Within DFT-r2SCAN, CaMnF6 (space group P312, trigonal) (remark: doubtful) is found to have a hole mass (harmonic mean over directions) of 5.238 m_e.

C6Cl2N2S4 (space group P2_1/c, monoclinic) (under 6 GPa pressure) was studied in GAM (remark: doubtful), where its hole mass (harmonic mean over directions) equals 1.325 m_e.

Within r²SCAN+D3(BJ), HfTi2S6 (space group C2/m) is found to have a hole mass (harmonic mean over directions) of 0.346 m_e.

LaCN2Cl (space group P2_1/m, monoclinic) (under biaxial strain of -3.6% in the (001) plane) was studied in DFT (LDA) (remark: doubtful), where its hole mass (harmonic mean over directions) equals 0.898 m_e.

Within DFT-PBEsol, LiAgC2 (space group P-6m2) is found to have a hole mass (harmonic mean over directions) of 1.294 m_e.

CdHfSiO5 (space group C2/c) was studied in DFT-r2SCAN (remark: doubtful), where its hole mass (harmonic mean over directions) equals 3.156 m_e.

C30H18 (space group C2/c, monoclinic) (under 2 GPa pressure) was studied in non-SCC DFTB+LJ (tight binding), where its hole mass (harmonic mean over directions) equals 9.108 m_e.

GaIn2N3 (space group Imm2) was studied in DFT-r2SCAN, where its hole mass (harmonic mean over directions) equals 0.129 m_e and its median energy of the optical transitions equals 5.049 eV.